Computed values

r2SCAN predicts that Sc$_{3}$Zn$_{3}$In$_{2}$ in Cmcm, No. 63 has a field gradient Vzz (In) of 8.59 ×10²¹ V/m², a field gradient's asymmetry (In) of 0.49, a quadrupole coupling size (In) of 160 MHz and a highest NQR line (In) of 26.2 MHz.
r2SCAN gives Na$_{4}$UO$_{5}$ in I4/m, No. 87 a field gradient Vzz (Na) of 1.31 ×10²¹ V/m², a field gradient's asymmetry (Na) of 0.13, a quadrupole coupling size (Na) of 3.30 MHz, a highest NQR line (Na) of 1.66 MHz, a field gradient Vzz (U) of 4.79 ×10²¹ V/m² and a field gradient's asymmetry (U) of 0.00.
r2SCAN gives Fr3LiIrO4 in C2/c a field gradient Vzz (Li) of -0.179 ×10²¹ V/m², a field gradient's asymmetry (Li) of 0.05, a quadrupole coupling size (Li) of 0.173 MHz and a highest NQR line (Li) of 0.087 MHz.
r2SCAN+rVV10 predicts that C$_{2}$H$_{4}$N$_{8}$O$_{2}$Zn in C2/c, No. 15 has a field gradient Vzz (Zn) of 2.36 ×10²¹ V/m², a field gradient's asymmetry (Zn) of 0.70, a quadrupole coupling size (Zn) of 6.98 MHz, a highest NQR line (Zn) of 1.94 MHz, a field gradient Vzz (C) of -1.11 ×10²¹ V/m² and a field gradient's asymmetry (C) of 0.87.